Simulation summary

- NiSnS (Pca21): HSE06 computed band gap in the presence of spin-orbit coupling 0.00 eV